Calculated properties

thermal atomic layer deposition of IrAl from IrCl(CO)3, followed by Al(CH3)2Cl and then H2, on the mixed Al/Ir-terminated IrAl(110) surface, doses: 10 Pa for 2 s then 100 Pa for 10 s then 100 Pa for 10 s, with 5 s purges by a mean-field microkinetic model on optB88-vdW//rev-vdW-DF2 (worse than guessing on published processes) (remark: this model missed its lab check; growth from the precursor alone may be false; the model has no sink for the precursor's carbon, so any that stays limits growth; saturation is unsure, as dense layers rebuild the surface; self-limited growth, off the film's composition, with solid Al2O3 favoured; not yet steady) → net Al deposition per ALD cycle at 100 °C 0.057 atoms/nm², net Ir deposition per ALD cycle at 100 °C 0.17 atoms/nm²
thermal ALD of RhAl on Al/Rh-terminated RhAl(110) from Rh(acac)(CO)2, then AlH3(N(CH3)3), doses: 10 Pa for 2 s then 100 Pa for 10 s, with 5 s purges, acac: acetylacetonate by a mean-field microkinetic model on rev-vdW-DF2 (worse than guessing on published processes) (remark: this model missed its lab check; the model has no sink for the precursor's carbon, so any that stays limits growth; saturation is unsure, as dense layers rebuild the surface; by-products leave only because the model's crowding weakens their binding; growth, off the film's composition, with solid Al2O3 favoured; the co-reactant alone keeps depositing its own metal) → net Al deposition per ALD cycle at 100 °C 24 atoms/nm², net Rh deposition per ALD cycle at 100 °C 1.1 atoms/nm²